First-principles data

- orthorhombic Sc$_3$CO$_2$ in No. 71, species: Ag O2: r2SCAN energy given off on taking up solid Ag 0 eV per Ag atom, relative mass increase Δm/m$_0$ for the first Ag uptake step 0.0 %, exothermicity of the O$_2$ uptake reaction 11.52 eV per molecule, first-step O$_2$ uptake by mass 4.5 %
- cubic TaO (tantalum monoxide) in No. 221, species: Ag O2: r2SCAN energy given off on taking up solid Ag 0 eV per Ag atom, relative mass increase Δm/m$_0$ for the first Ag uptake step 0.0 %, exothermicity of the O$_2$ uptake reaction 8.74 eV per molecule, first-step O$_2$ uptake by mass 2.0 %